First-principles data

[PBEsol] Ce₃Ge₂Pt₄Si₂ (space group No. 71), under 6 GPa pressure: net magnetic moment = 0.00 μB/atom
[PBEsol+SOC] GdNdO2 (space group R-3m): net magnetic moment = 2.59 μB/atom
[PBEsol] CaO₁₂V₇ (space group No. 204): net magnetic moment = 0.65 μB/atom
[MVS] iron(II) titanate (space group No. 62), keeping the CdTiO₃ lattice: net magnetic moment = 0.80 μB/atom
[MVS] Sr2UCu2S5 (space group C2/m): net magnetic moment = 0.20 μB/atom
[SCAN] CoFeAs (space group P4/nmm): net magnetic moment = 0.86 μB/atom
[r²SCAN+rVV10] Se₄VZr (space group No. 10): net magnetic moment = 0.19 μB/atom
[HSE06] F₆FeTl (space group No. 148): net magnetic moment = 0.62 μB/atom
[TASK] CsErO₂ (space group No. 166): net magnetic moment = 0.75 μB/atom
[r2SCAN] BiO₃V (space group No. 221) (remark: not the ground state): net magnetic moment = 0.36 μB/atom
[PBEsol] Mn3CuPtNi7 (space group Pmmm): net magnetic moment = 1.12 μB/atom
[HSE06] Cu₂Fe₃Ir₃ (space group No. 65): net magnetic moment = 1.58 μB/atom
[r2SCAN] Fe₃Ge₄RuY₂ (space group No. 21): net magnetic moment = 0.57 μB/atom
[optB88-vdW] S₅Se₃Sn₃V (space group No. 8): net magnetic moment = 0.09 μB/atom
[HSE12s] iridium tetrafluoride (space group No. 43), under 7.5 GPa pressure: net magnetic moment = 0.20 μB/atom
[PBEsol] Co₃Pt₂W₃ (space group No. 25): net magnetic moment = 0.53 μB/atom
[PBEsol+SOC] titanium tritelluride (space group No. 123), (110) in-plane biaxial strain of -2%: net magnetic moment = 0.51 μB/atom
[r2SCAN] NiTi (space group No. 157), under 2 GPa pressure: net magnetic moment = 0.19 μB/atom
[GAM] Co₆Ir (space group No. 166): net magnetic moment = 1.65 μB/atom
[SOGGA] Co₄NiPd₃ (space group No. 6): net magnetic moment = 1.09 μB/atom
[HSE06] Cd₅CrNi₂O₈ (space group No. 123): net magnetic moment = 0.38 μB/atom
[r2SCAN] C₄H₁₂CuN₂O₄ (space group No. 14), under 0.5 GPa pressure: net magnetic moment = 0.04 μB/atom
[r2SCAN] Co₂Fe₅Pd (space group No. 119), (001) in-plane biaxial strain of +1.5%: net magnetic moment = 2.23 μB/atom
[LDA+SOC] Fe₂V (space group No. 139) (remark: doubtful): net magnetic moment = 1.07 μB/atom